HSE06 on r²SCAN geometries predicts that an In atom (neighbours O at 2.02, 2.07, 2.08 and 2.18 Å; nearest metal Ga at 2.98 Å; 1.85 Å from the defect) at an O vacancy holding one H (charge 0; as H on metal; the missing O was bonded to 2 In, 1 Ga and 1 Zn; nearest metals In at 1.9 Å, In at 2.1 Å, Zn at 2.2 Å, Ga at 3.3 Å and Ga at 3.4 Å) in non-crystalline InGaZnO₄ (remark: not checked against measurements; a learned potential made the glass; it may ionize in a larger cell; this method's Ga and In couplings were 30 to 70% too small in two measured radicals; the isotropic part lacks core polarization; this form is never the stable one in HSE06) has a ¹¹⁵In hyperfine tensor average (Axx + Ayy + Azz)/3 of 402 MHz, a smallest-magnitude eigenvalue of the In-115 hyperfine matrix of 373 MHz, a principal hyperfine parameter Aii of ¹¹⁵In (second largest in magnitude) of 377 MHz and a ¹¹⁵In hyperfine interaction along the principal axis of strongest coupling of 455 MHz.